Formula, Symmetry, Case, Functional, Electron affinity χ [eV]
SrCoSeO6, P312, "(11-20) surface, 9.7 Å film", r²SCAN, 6.2
VTeI, P21/m, "sheet, 2 layers", LDA, 4.6
Cd2SPo, I-42d, "(110) surface, 8.9 Å film", revTPSS, 4.1
Sc3Ga2N5, Immm, "(010) surface, 8.9 Å film", HISS, 2.3
PtTeSe₄, -, "neutral V_Se (next to 1 Pt and 2 Te) in a sheet, calculated in a cell of 36 atoms", PBEsol, 4.6
YI₃, -, "Hf_Y in a sheet, 1 out of 8", HSEsol, 3.4
Cu₂GeS₃(100), Cmc2₁, 11.0 Å slab, HSE06, 3.7
Ba₂NiF₆, -, "thin (0001)-oriented layer, slab thickness of about 9 Å, indexed in the ordered cell, Ba atoms nearest the surface replaced with Ca", HISS, 1.1